Relaxed structures from a DFT study of these cases:
- N on Si's site with added H near the interface of pseudomorphic Si0.5Ge0.5 on Si(001)
- N on Si's site near the interface of pseudomorphic Si0.5Ge0.5 on Si(001)

They can include metastable forms and reference structures, such as a clean host or a free molecule. Learned potentials proposed many of the starting structures, and made any amorphous part.

A periodic cell (Ge60HSi180, charge -1), relaxed in r2SCAN:
241
Lattice="12.174 0 0 0 12.174 0 0 0 33.1968" pbc="T T T"
Ge 7.911 0.594 0.695
Si 11.59 1.818 0.684
Si 3.046 3.018 0.74
Si 6.678 4.265 0.679
Ge 10.352 5.473 0.676
Ge 1.842 6.668 0.724
Si 5.47 7.963 0.691
Ge 9.121 9.161 0.705
Ge 0.632 10.309 0.704
Si 4.271 11.57 0.729
Ge 0.028 0.018 2.115
Si 3.655 1.203 2.118
Ge 7.254 2.451 2.113
Ge 10.998 3.628 2.107
Si 2.418 4.814 2.119
Ge 6.078 6.109 2.058
Ge 9.79 7.318 2.134
Si 1.231 8.495 2.128
Si 4.896 9.761 2.099
Si 8.483 10.96 2.128
Si 1.864 0.611 3.518
Si 5.448 1.79 3.52
Ge 9.128 3.042 3.526
Si 0.629 4.257 3.525
Ge 4.234 5.474 3.504
Ge 7.902 6.729 3.529
Si 11.639 7.879 3.522
Ge 3.06 9.147 3.511
Si 6.685 10.361 3.512
Ge 10.32 11.555 3.509
Ge 1.225 2.426 4.944
Ge 4.864 3.617 4.945
Si 0.025 6.064 4.891
Si 3.649 7.304 4.903
Si 7.288 8.562 4.897
Ge 10.994 9.701 4.908
Si 2.468 11.001 4.907
Si 6.082 12.17 4.902
Ge 9.726 1.21 4.991
Ge 8.497 4.872 4.966
Si 7.851 0.615 6.327
Ge 10.394 5.476 6.347
Ge 1.845 6.659 6.312
Ge 5.475 7.903 6.289
Ge 9.123 9.089 6.322
Ge 0.646 10.417 6.334
Si 4.267 11.595 6.278
Si 11.576 1.814 6.374
Si 3.038 3.054 6.364
Si 6.687 4.218 6.354
Ge 3.658 1.214 7.743
Si 7.264 2.413 7.716
Si 10.991 3.625 7.724
Si 2.464 4.849 7.746
Ge 1.204 8.522 7.735
Ge 4.853 9.776 7.699
Ge 8.55 10.986 7.721
Si 0.009 0.037 7.782
Ge 6.083 6.051 7.751
Si 9.72 7.278 7.755
Si 5.485 1.863 9.143
Ge 9.129 3.014 9.076
Si 4.246 5.442 9.148
Si 7.922 6.692 9.12
Ge 6.7 10.367 9.146
Si 10.381 11.547 9.137
Si 1.821 0.619 9.157
Ge 0.629 4.238 9.154
Ge 11.527 7.901 9.177
Ge 3.036 9.151 9.175
Ge 9.738 1.181 10.546
Si 4.835 3.639 10.532
Ge 8.516 4.869 10.513
Si 10.916 9.752 10.548
Si 2.404 10.997 10.532
Ge 6.108 0.06 10.571
Si 1.266 2.415 10.568
Si 0.035 6.075 10.558
Ge 3.661 7.262 10.576
Ge 7.313 8.495 10.559
Ge 6.668 4.22 11.948
Ge 10.372 5.49 11.94
Ge 0.587 10.363 11.93
Ge 4.216 11.601 11.947
Si 7.935 0.617 12.002
Ge 11.604 1.804 11.964
Si 3.053 3.046 11.953
Si 1.822 6.636 11.961
Si 5.491 7.882 11.962
Si 9.125 9.181 11.951
Si 3.647 1.256 13.348
Ge 1.218 8.483 13.333
Ge 4.886 9.724 13.334
Si 8.558 10.977 13.349
Si 7.332 2.421 13.369
Ge 10.959 3.652 13.402
Si 2.435 4.846 13.357
Ge 6.059 6.076 13.404
Ge 9.693 7.34 13.356
Si 12.158 12.15 13.379
Ge 1.826 0.612 14.735
Si 10.355 11.555 14.748
Ge 5.481 1.829 14.768
Si 9.099 3.061 14.769
Si 0.637 4.27 14.753
Si 4.215 5.45 14.786
Si 7.908 6.664 14.781
Ge 11.542 7.944 14.794
Ge 3.062 9.075 14.786
Ge 6.733 10.376 14.762
Ge 9.721 1.216 16.149
Si 6.082 0.001 16.187
Ge 1.216 2.46 16.183
Si 4.865 3.668 16.169
Si 8.516 4.864 16.157
Ge 0.011 6.065 16.183
Si 3.654 7.247 16.189
Ge 7.314 8.492 16.185
Si 10.942 9.783 16.179
Ge 2.44 10.948 16.195
Si 6.692 4.269 17.528
Si 7.888 0.598 17.558
Si 11.548 1.828 17.565
Si 3.075 3.048 17.56
Si 10.323 5.454 17.55
Si 1.845 6.693 17.576
Si 5.454 7.89 17.561
Si 9.154 9.14 17.563
Si 0.578 10.351 17.564
Si 4.286 11.566 17.569
Si 12.157 0.004 18.921
Si 3.661 1.218 18.922
Si 7.297 2.442 18.901
Si 10.939 3.645 18.925
Si 2.441 4.858 18.924
Si 6.088 6.077 18.918
Si 9.75 7.298 18.906
Si 1.209 8.522 18.918
Si 4.867 9.727 18.919
Si 8.513 10.954 18.921
Si 1.818 0.611 20.268
Si 5.486 1.829 20.28
Si 9.117 3.033 20.284
Si 0.604 4.253 20.274
Si 4.262 5.466 20.282
Si 7.921 6.698 20.269
Si 11.563 7.906 20.283
Si 3.034 9.134 20.279
Si 6.693 10.335 20.283
Si 10.335 11.565 20.288
Si 6.097 0.001 21.636
Si 1.211 2.429 21.639
Si 4.873 3.648 21.648
Si 8.52 4.87 21.633
Si 0.003 6.078 21.637
Si 3.647 7.295 21.629
Si 7.317 8.515 21.641
Si 10.936 9.731 21.646
Si 2.418 10.963 21.633
Si 9.716 1.208 21.655
Si 7.913 0.566 23.031
Si 11.557 1.817 22.999
Si 3.04 3.038 23
Si 6.701 4.263 23.003
Si 10.349 5.474 22.995
Si 1.822 6.696 22.999
Si 5.478 7.902 22.972
Si 9.112 9.155 23.029
Si 0.594 10.344 22.998
Si 4.254 11.572 22.97
Si 7.312 2.428 24.349
Si 9.736 7.302 24.349
Si 4.834 9.727 24.292
Si 3.655 1.212 24.359
Si 10.956 3.648 24.359
Si 2.435 4.869 24.357
Si 6.086 6.09 24.362
Si 1.209 8.52 24.364
Si 8.402 10.91 24.448
Si 12.154 12.165 24.367
Si 1.819 0.608 25.713
Si 5.485 1.85 25.712
Si 9.135 3.024 25.722
Si 0.609 4.263 25.719
Si 4.256 5.483 25.721
Si 7.932 6.67 25.717
Si 11.556 7.909 25.715
Si 3.051 9.137 25.703
Si 10.309 11.542 25.7
Si 6.443 10.258 25.906
H 5.131 9.821 26.88
Si 6.095 0.065 27.101
Si 9.756 1.2 27.078
Si 1.227 2.439 27.076
Si 4.872 3.661 27.078
Si 8.528 4.847 27.081
Si 0.002 6.091 27.081
Si 3.658 7.316 27.067
Si 7.35 8.464 27.105
Si 10.964 9.743 27.075
Si 2.451 10.963 27.065
Si 7.928 0.625 28.445
Si 11.578 1.824 28.436
Si 3.051 3.044 28.442
Si 6.699 4.254 28.448
Si 10.351 5.473 28.441
Si 1.837 6.701 28.433
Si 5.488 7.908 28.425
Si 9.156 9.12 28.447
Si 0.624 10.357 28.422
Si 4.275 11.569 28.425
Si 0.019 0 29.798
Si 3.648 1.21 29.8
Si 7.306 2.431 29.816
Si 10.965 3.646 29.802
Si 2.446 4.875 29.798
Si 6.076 6.081 29.8
Si 9.744 7.296 29.81
Si 1.228 8.534 29.791
Si 4.88 9.736 29.776
Si 8.521 10.956 29.795
Si 11.576 7.914 31.15
Si 10.358 11.57 31.145
Si 1.838 0.609 31.176
Si 5.465 1.826 31.168
Si 9.137 3.041 31.165
Si 0.626 4.252 31.157
Si 4.267 5.47 31.176
Si 7.902 6.69 31.159
Si 3.063 9.134 31.152
Si 6.687 10.345 31.152
Si 9.771 1.218 32.52
Si 1.237 2.433 32.539
Si 4.85 3.641 32.545
Si 8.494 4.858 32.512
Si 0.017 6.088 32.492
Si 3.674 7.316 32.52
Si 7.285 8.52 32.512
Si 10.962 9.744 32.497
Si 2.478 10.955 32.527
Si 6.061 12.162 32.514

A periodic cell (Ge60HSi180, charge -1), relaxed in r2SCAN:
241
Lattice="12.174 0 0 0 12.174 0 0 0 33.1968" pbc="T T T"
Ge 7.904 0.622 0.719
Si 11.581 1.833 0.689
Si 3.036 3.037 0.746
Si 6.665 4.282 0.69
Ge 10.333 5.484 0.683
Ge 1.821 6.685 0.733
Si 5.455 7.981 0.708
Ge 9.095 9.181 0.732
Ge 0.615 10.328 0.72
Si 4.259 11.591 0.747
Ge 0.013 0.037 2.128
Si 3.644 1.224 2.129
Ge 7.244 2.475 2.132
Ge 10.986 3.642 2.115
Si 2.405 4.83 2.125
Ge 6.066 6.124 2.069
Ge 9.776 7.33 2.147
Si 1.218 8.511 2.139
Si 4.883 9.778 2.112
Si 8.464 10.98 2.15
Si 1.854 0.626 3.528
Si 5.438 1.804 3.532
Ge 9.122 3.057 3.541
Si 0.618 4.268 3.532
Ge 4.222 5.486 3.511
Ge 7.891 6.74 3.541
Si 11.627 7.89 3.532
Ge 3.049 9.16 3.521
Si 6.67 10.376 3.529
Ge 10.309 11.568 3.523
Si 6.071 0.01 4.913
Si 0.017 6.074 4.898
Si 3.64 7.315 4.911
Si 7.279 8.573 4.907
Ge 10.985 9.71 4.915
Si 2.459 11.013 4.915
Ge 9.717 1.222 5.002
Ge 1.216 2.438 4.953
Ge 4.855 3.63 4.953
Ge 8.491 4.885 4.977
Si 7.844 0.622 6.335
Ge 1.839 6.666 6.318
Ge 5.468 7.909 6.296
Ge 9.116 9.095 6.329
Ge 0.639 10.424 6.339
Si 4.259 11.604 6.286
Si 11.57 1.822 6.381
Si 3.031 3.062 6.371
Si 6.681 4.226 6.36
Ge 10.39 5.485 6.356
Ge 3.652 1.221 7.749
Si 7.258 2.418 7.721
Si 10.987 3.631 7.73
Ge 1.199 8.528 7.739
Ge 4.848 9.783 7.703
Ge 8.546 10.992 7.727
Si 0.004 0.043 7.788
Si 2.459 4.854 7.751
Ge 6.079 6.057 7.756
Si 9.717 7.285 7.763
Si 5.482 1.865 9.147
Ge 9.126 3.016 9.079
Si 7.919 6.694 9.124
Ge 6.699 10.368 9.149
Si 10.379 11.549 9.141
Si 1.817 0.622 9.162
Ge 0.627 4.239 9.159
Si 4.244 5.443 9.151
Ge 11.526 7.904 9.181
Ge 3.033 9.153 9.178
Ge 9.737 1.182 10.547
Si 4.834 3.64 10.535
Ge 8.514 4.869 10.514
Si 10.917 9.753 10.55
Si 2.404 10.998 10.534
Ge 6.109 0.061 10.571
Si 1.265 2.416 10.57
Si 0.035 6.076 10.559
Ge 3.66 7.263 10.577
Ge 7.313 8.496 10.561
Ge 10.373 5.485 11.938
Ge 0.589 10.361 11.93
Ge 4.219 11.598 11.945
Si 7.937 0.614 12.002
Ge 11.605 1.802 11.964
Si 3.055 3.044 11.955
Ge 6.67 4.216 11.95
Si 1.824 6.632 11.961
Si 5.492 7.879 11.962
Si 9.127 9.178 11.951
Si 3.654 1.252 13.344
Ge 1.221 8.478 13.33
Ge 4.889 9.72 13.331
Si 8.563 10.974 13.348
Si 7.337 2.417 13.37
Ge 10.962 3.649 13.402
Si 2.438 4.842 13.357
Ge 6.061 6.072 13.403
Ge 9.694 7.334 13.354
Si 12.163 12.148 13.378
Ge 1.836 0.605 14.729
Si 10.361 11.549 14.745
Ge 5.487 1.822 14.766
Si 9.105 3.054 14.769
Si 0.642 4.263 14.751
Si 4.22 5.442 14.784
Si 7.912 6.656 14.779
Ge 11.545 7.935 14.789
Ge 3.068 9.066 14.78
Ge 6.738 10.37 14.757
Ge 9.732 1.207 16.145
Ge 1.23 2.452 16.175
Si 4.871 3.661 16.167
Si 8.521 4.855 16.153
Ge 0.016 6.058 16.179
Si 3.661 7.24 16.185
Ge 7.32 8.485 16.18
Si 10.946 9.772 16.17
Ge 2.447 10.938 16.187
Si 6.09 12.167 16.182
Si 6.7 4.257 17.526
Si 10.329 5.446 17.544
Si 7.898 0.588 17.551
Si 11.569 1.815 17.555
Si 3.084 3.042 17.559
Si 1.853 6.683 17.57
Si 5.463 7.881 17.556
Si 9.161 9.13 17.558
Si 0.585 10.334 17.551
Si 4.294 11.555 17.561
Si 3.669 1.204 18.91
Si 7.306 2.427 18.895
Si 10.962 3.634 18.907
Si 2.453 4.854 18.922
Si 6.097 6.067 18.912
Si 9.755 7.289 18.904
Si 1.219 8.511 18.91
Si 4.874 9.717 18.911
Si 8.522 10.944 18.917
Si 12.171 12.157 18.908
Si 1.83 0.582 20.252
Si 5.49 1.817 20.269
Si 9.143 3.019 20.254
Si 0.615 4.246 20.267
Si 4.277 5.461 20.278
Si 7.926 6.686 20.265
Si 11.576 7.891 20.275
Si 3.044 9.122 20.271
Si 6.7 10.327 20.274
Si 10.35 11.554 20.276
Si 9.74 1.205 21.635
Si 1.211 2.401 21.605
Si 4.88 3.635 21.636
Si 8.554 4.848 21.603
Si 0.013 6.071 21.639
Si 3.66 7.294 21.63
Si 7.313 8.506 21.635
Si 10.96 9.723 21.631
Si 2.437 10.944 21.635
Si 6.091 12.161 21.633
Si 7.918 0.594 22.996
Si 11.567 1.821 22.992
Si 3.038 3 22.961
Si 6.735 4.231 22.961
Si 10.358 5.469 22.993
Si 1.838 6.695 22.997
Si 5.479 7.906 22.992
Si 9.135 9.12 22.998
Si 0.61 10.342 22.997
Si 4.262 11.553 22.996
Si 2.403 4.812 24.294
Si 6.158 6.063 24.291
Si 3.653 1.204 24.353
Si 7.313 2.422 24.354
Si 10.965 3.647 24.359
Si 9.742 7.295 24.36
Si 1.214 8.514 24.36
Si 4.877 9.728 24.357
Si 8.527 10.944 24.36
Si 12.17 12.172 24.358
Si 4.385 5.141 25.456
Si 1.814 0.642 25.715
Si 5.492 1.782 25.71
Si 9.138 3.036 25.718
Si 0.608 4.279 25.728
Si 7.92 6.685 25.728
Si 11.559 7.926 25.726
Si 3.014 9.216 25.708
Si 6.703 10.328 25.718
Si 10.345 11.569 25.725
H 3.943 6.388 26.399
Si 9.739 1.219 27.087
Si 1.207 2.461 27.085
Si 4.897 3.573 27.093
Si 8.526 4.861 27.084
Si 12.166 6.105 27.084
Si 7.301 8.512 27.08
Si 10.945 9.75 27.093
Si 2.418 11.01 27.087
Si 6.094 12.147 27.083
Si 3.524 7.643 27.341
Si 7.907 0.614 28.445
Si 11.562 1.843 28.447
Si 3.035 3.065 28.445
Si 6.695 4.27 28.446
Si 10.343 5.49 28.449
Si 0.601 10.371 28.448
Si 4.255 11.586 28.446
Si 1.752 6.735 28.52
Si 5.503 7.968 28.505
Si 9.115 9.143 28.452
Si 0 0.021 29.812
Si 3.647 1.238 29.805
Si 7.292 2.439 29.811
Si 10.954 3.665 29.811
Si 2.435 4.888 29.813
Si 6.067 6.088 29.808
Si 9.717 7.315 29.812
Si 1.178 8.571 29.849
Si 4.868 9.784 29.833
Si 8.512 10.972 29.816
Si 1.832 0.621 31.179
Si 5.461 1.847 31.178
Si 9.123 3.053 31.167
Si 0.611 4.27 31.17
Si 4.25 5.497 31.187
Si 7.887 6.71 31.171
Si 11.524 7.946 31.188
Si 3.039 9.155 31.179
Si 6.687 10.386 31.192
Si 10.345 11.59 31.165
Si 6.053 0.023 32.546
Si 9.757 1.238 32.531
Si 1.229 2.449 32.545
Si 8.476 4.869 32.516
Si 12.168 6.106 32.502
Si 3.658 7.337 32.541
Si 7.268 8.539 32.529
Si 10.929 9.77 32.531
Si 2.463 10.978 32.549
Si 4.84 3.664 32.551

A periodic cell (Ge60HSi180, net moment 1 μB), relaxed in r2SCAN:
241
Lattice="12.174 0 0 0 12.174 0 0 0 33.1968" pbc="T T T"
Ge 7.907 0.619 0.72
Si 11.584 1.831 0.691
Si 3.039 3.034 0.747
Si 6.668 4.28 0.691
Ge 10.337 5.482 0.685
Ge 1.825 6.682 0.734
Si 5.459 7.978 0.708
Ge 9.099 9.178 0.732
Ge 0.618 10.325 0.722
Si 4.262 11.588 0.748
Ge 0.017 0.035 2.129
Si 3.646 1.222 2.13
Ge 7.247 2.473 2.132
Ge 10.99 3.639 2.115
Si 2.408 4.828 2.126
Ge 6.069 6.122 2.07
Ge 9.779 7.327 2.146
Si 1.221 8.509 2.139
Si 4.886 9.775 2.113
Si 8.468 10.978 2.15
Si 1.856 0.625 3.529
Si 5.44 1.804 3.532
Ge 9.124 3.055 3.54
Si 0.621 4.267 3.533
Ge 4.224 5.485 3.512
Ge 7.894 6.738 3.541
Si 11.63 7.889 3.531
Ge 3.051 9.158 3.522
Si 6.672 10.375 3.529
Ge 10.311 11.567 3.523
Si 6.073 0.009 4.914
Si 0.019 6.073 4.899
Si 3.642 7.314 4.911
Si 7.281 8.572 4.907
Ge 10.987 9.71 4.916
Si 2.46 11.012 4.915
Ge 9.719 1.221 5.002
Ge 1.218 2.437 4.953
Ge 4.857 3.63 4.954
Ge 8.493 4.884 4.978
Si 7.845 0.623 6.335
Ge 1.84 6.666 6.319
Ge 5.47 7.91 6.297
Ge 9.117 9.096 6.329
Ge 0.64 10.424 6.34
Si 4.26 11.604 6.287
Si 11.571 1.822 6.381
Si 3.032 3.062 6.371
Si 6.682 4.226 6.361
Ge 10.391 5.485 6.356
Ge 3.653 1.222 7.749
Si 7.259 2.42 7.722
Si 10.987 3.632 7.73
Ge 1.201 8.528 7.74
Ge 4.849 9.783 7.704
Ge 8.547 10.993 7.727
Si 0.004 0.043 7.787
Si 2.459 4.856 7.751
Ge 6.079 6.058 7.756
Si 9.717 7.286 7.762
Si 5.482 1.866 9.147
Ge 9.126 3.018 9.08
Si 7.92 6.695 9.124
Ge 6.698 10.37 9.149
Si 10.379 11.551 9.141
Si 1.817 0.623 9.162
Ge 0.627 4.241 9.158
Si 4.244 5.445 9.151
Ge 11.526 7.905 9.181
Ge 3.033 9.154 9.178
Ge 9.737 1.184 10.548
Si 4.834 3.642 10.535
Ge 8.514 4.871 10.515
Si 2.403 10.999 10.534
Ge 6.108 0.062 10.572
Si 1.264 2.418 10.57
Si 0.034 6.078 10.559
Ge 3.66 7.265 10.577
Ge 7.313 8.498 10.561
Si 10.916 9.755 10.55
Ge 6.668 4.219 11.95
Ge 10.371 5.488 11.938
Ge 0.587 10.363 11.93
Ge 4.218 11.601 11.945
Si 7.935 0.617 12.002
Ge 11.604 1.804 11.964
Si 3.053 3.046 11.955
Si 1.823 6.635 11.96
Si 5.492 7.881 11.961
Si 9.125 9.181 11.951
Si 3.652 1.254 13.345
Ge 1.219 8.482 13.33
Ge 4.888 9.723 13.331
Si 8.56 10.977 13.348
Si 7.334 2.42 13.369
Ge 10.96 3.651 13.401
Si 2.436 4.846 13.356
Ge 6.06 6.075 13.402
Ge 9.693 7.336 13.353
Si 12.161 12.15 13.378
Ge 1.833 0.608 14.73
Si 10.359 11.551 14.745
Ge 5.485 1.825 14.766
Si 9.103 3.057 14.768
Si 0.639 4.267 14.75
Si 4.218 5.446 14.783
Si 7.91 6.659 14.778
Ge 11.543 7.938 14.788
Ge 3.066 9.07 14.78
Ge 6.736 10.372 14.757
Ge 9.729 1.21 16.146
Ge 1.227 2.456 16.175
Si 4.868 3.664 16.166
Si 8.519 4.858 16.153
Ge 0.013 6.062 16.179
Si 3.658 7.243 16.184
Ge 7.318 8.488 16.179
Si 10.944 9.775 16.17
Ge 2.445 10.941 16.186
Si 6.088 12.169 16.181
Si 6.697 4.26 17.524
Si 10.326 5.449 17.544
Si 7.895 0.59 17.55
Si 11.564 1.818 17.555
Si 3.081 3.045 17.558
Si 1.85 6.686 17.57
Si 5.46 7.883 17.554
Si 9.158 9.133 17.557
Si 0.583 10.337 17.55
Si 4.292 11.557 17.559
Si 3.666 1.207 18.91
Si 7.303 2.43 18.894
Si 10.957 3.637 18.907
Si 2.449 4.857 18.922
Si 6.095 6.071 18.911
Si 9.752 7.292 18.904
Si 1.215 8.514 18.909
Si 4.872 9.72 18.911
Si 8.519 10.946 18.916
Si 12.168 12.16 18.906
Si 1.827 0.584 20.251
Si 5.487 1.817 20.269
Si 9.138 3.021 20.255
Si 0.612 4.247 20.268
Si 4.274 5.463 20.278
Si 7.923 6.688 20.265
Si 11.573 7.894 20.274
Si 3.041 9.125 20.27
Si 6.697 10.328 20.274
Si 10.347 11.556 20.275
Si 9.737 1.206 21.634
Si 1.208 2.401 21.605
Si 4.879 3.636 21.633
Si 8.55 4.851 21.605
Si 0.01 6.073 21.638
Si 3.657 7.295 21.627
Si 7.309 8.508 21.637
Si 10.957 9.725 21.631
Si 2.434 10.946 21.633
Si 6.09 12.162 21.632
Si 7.916 0.592 22.995
Si 11.565 1.819 22.991
Si 3.035 2.999 22.956
Si 6.734 4.229 22.959
Si 10.355 5.468 22.994
Si 1.837 6.694 22.995
Si 5.476 7.904 22.993
Si 9.133 9.119 22.998
Si 0.607 10.342 22.995
Si 4.261 11.553 22.993
Si 2.401 4.812 24.294
Si 6.153 6.06 24.295
Si 3.651 1.204 24.353
Si 7.314 2.42 24.354
Si 10.963 3.647 24.358
Si 9.74 7.295 24.36
Si 1.211 8.516 24.36
Si 4.876 9.729 24.358
Si 8.526 10.944 24.359
Si 12.169 12.172 24.358
Si 4.378 5.137 25.465
Si 1.812 0.643 25.716
Si 5.494 1.775 25.709
Si 9.137 3.034 25.719
Si 0.606 4.276 25.726
Si 7.918 6.681 25.728
Si 11.557 7.924 25.725
Si 3.013 9.218 25.707
Si 6.703 10.327 25.718
Si 10.345 11.567 25.724
H 3.943 6.388 26.401
Si 9.739 1.216 27.088
Si 1.208 2.46 27.084
Si 4.899 3.567 27.093
Si 8.528 4.858 27.084
Si 12.168 6.105 27.083
Si 7.303 8.51 27.079
Si 10.947 9.749 27.091
Si 2.416 11.012 27.088
Si 6.096 12.143 27.083
Si 3.53 7.646 27.335
Si 7.908 0.612 28.445
Si 11.563 1.839 28.448
Si 3.037 3.06 28.444
Si 6.698 4.264 28.446
Si 10.346 5.486 28.449
Si 0.601 10.369 28.448
Si 4.257 11.582 28.446
Si 1.758 6.732 28.517
Si 5.507 7.965 28.505
Si 9.118 9.139 28.451
Si 0.004 0.018 29.813
Si 3.649 1.234 29.807
Si 7.296 2.436 29.813
Si 10.957 3.662 29.811
Si 2.441 4.886 29.812
Si 6.069 6.085 29.809
Si 9.722 7.312 29.811
Si 4.872 9.781 29.836
Si 8.514 10.97 29.816
Si 1.18 8.568 29.85
Si 1.834 0.618 31.18
Si 5.463 1.844 31.179
Si 9.126 3.05 31.168
Si 0.615 4.266 31.168
Si 4.254 5.494 31.189
Si 7.89 6.707 31.17
Si 11.528 7.941 31.187
Si 3.041 9.151 31.18
Si 6.69 10.383 31.192
Si 10.348 11.586 31.165
Si 6.057 0.02 32.546
Si 9.76 1.235 32.533
Si 1.232 2.447 32.545
Si 8.48 4.866 32.517
Si 12.173 6.103 32.502
Si 3.661 7.333 32.541
Si 7.272 8.536 32.529
Si 10.933 9.768 32.531
Si 2.466 10.974 32.55
Si 4.843 3.661 32.553
